{"compound": "CrSiPO", "space_group": "P4/nmm, tetragonal", "method": "r²SCAN", "Drude plasma frequency [eV]": 4.53, "Fermi velocity vF (rms) [×10⁵ m/s]": 8.99, "electrical resistivity times electron MFP [×10⁻¹⁶ Ω m²]": 25.8, "minimum plasma frequency [eV]": 0.32, "largest principal value of ωp [eV]": 5.54, "resistivity scaling figure of merit ρλ for the best axis [×10⁻¹⁶ Ω m²]": 17.3}
{"compound": "Au2La2Sb", "space_group": "P4/mbm, tetragonal", "method": "r2SCAN+rVV10", "ε2^inter(0.5 eV)": 34, "ε2^inter(0.75 eV)": 33, "ε2^inter(1 eV)": 42, "ε2^inter(1.25 eV)": 31, "ε2^inter(1.5 eV)": 23, "ε2^inter(2 eV)": 17}